DFT results

Q: What does DFT (LDA) give for a two-dimensional (2D) nanosheet of PtPdSTe [R3m, #160] (1L) (remark: doubtful)?
A: The work function is 5.91 eV.

Task: estimate the DFT-PBEsol result for the (11-20) facet of lanthanum nickel silicide LaNi2Si [R-3m, #166] (6.0 Å thick film).
Answer: work function 3.72 eV

Task: estimate the r2SCAN+rVV10 result for a two-dimensional (2D) nanosheet of tantalum molybdenum rhenium sulfide Ta2MoReS8 [Cm, #8] (2-layer slab).
Answer: work function 5.66 eV

Q: What does DFT-r2SCAN give for the (100) facet of strontium copper arsenide SrCu2As2 [I4/mmm, #139] (6.2 Å thick film)?
A: The work function is 3.84 eV.

Q: What does r2SCAN+D3(BJ) give for the (100) facet of K-In compound KIn4 [I4/mmm, #139] (9.9 Å thick film)?
A: The work function is 3.55 eV.

Task: estimate the PW91 result for the (010) facet of Pt-Zn-Ga-Al compound PtZnGa2Al2 [R3m, #160] (4.2 Å thick film).
Answer: work function 4.36 eV

Q: What does DFT (LDA) give for the (100) surface of VCoCu [I4mm] (7.5 Å film)?
A: The work function is 4.15 eV.

Task: estimate the DFT-PBEsol result for the (001) surface of TaW2Mo [C2/c] (9.0 Å film).
Answer: work function 4.74 eV

Task: estimate the LDA+U result for a sheet of SnCuO2 [P4mm] (3 layers) (remark: doubtful).
Answer: work function 5.44 eV

Task: estimate the DFT-PBEsol result for a (10-10)-cut slab of Ta-W compound TaW2 (slab thickness ca. 8 Å, Miller indices {211} in the underlying cubic lattice, Mo substitution at the outermost W positions).
Answer: work function 4.11 eV

Q: What does DFT-PBEsol give for the (11-20) facet of hexagonal NiS (6.8 Å thick film)?
A: The work function is 4.99 eV.

Q: What does DFT-PBEsol give for the (10-10) facet of delta′-NbN [P63/mmc, #194] (10.3 Å thick film)?
A: The work function is 3.76 eV.
Measurements on NbN (phase not stated) find a work function of 3.92 eV.